Computed values

triclinic GaAuGeO5 (space group P-1, #2) by r2SCAN => cell volume per atom 11.9 Å3/atom
monoclinic GeAs2S5 (space group P21/c, #14) by r2SCAN+rVV10 => cell volume per atom 24.5 Å3/atom
SbS2F6 (space group P21/c) by r2SCAN+rVV10 => cell volume per atom 14.9 Å3/atom
rhombohedral YAlB2O6 (space group R-3, #148) by r2SCAN => cell volume per atom 9.7 Å3/atom
TiGeO4 (space group Cmmm) by r2SCAN+U => cell volume per atom 9.9 Å3/atom
tetragonal BiFr2H (space group I4mm, #107) by r2SCAN+rVV10 => cell volume per atom 50.8 Å3/atom
Fe8Ti3O18 (space group C2/m) by HSE06 => cell volume per atom 12.3 Å3/atom
monoclinic FeGeTe3 (space group P21/m, #11) by r2SCAN+rVV10 => cell volume per atom 25.8 Å3/atom